Calculated properties

Calculations on Ca2Pd3AuIn2 (P3m1) with r²SCAN yield a theoretical SOC-corrected band gap of 0.00 eV.
With r²SCAN, we obtain for the Co-Pd-Pt compound CoPd4Pt3 (C2/m, monoclinic) a theoretical SOC-corrected band gap of 0.00 eV.